## Sb4SeTe5 [R3m], Sn substituting for Sb (site 2 of 4), 1 in 16
HSE06+D3(BJ) results
remark: doubtful: it includes the strain energy of another functional's geometry
ΔE_sub: -0.43 eV